Calculated properties

compound  space group  case  method  remark  result
W₄HfS₁₀  C2/m  -  rVV10  -  Hill shear modulus 30.49 GPa; Hill Young's modulus E_H 75.74 GPa; Voigt-Reuss-Hill Poisson ratio ν_VRH 0.242
MgLi₂Cl₄  Cmmm  -  PBEsol  -  calculated VBM–CBM gap 5.80 eV
ZnZrMg  P4/nmm  biaxial ε_∥ = +2.4%, (001) plane  r2SCAN  without LO-TO splitting  maximum zone-center phonon frequency (no LO-TO splitting) 252 cm⁻¹
Ag2InGaO4  R-3m  1 + 1 superlattice  r2SCAN  -  m_e* 0.32 m_e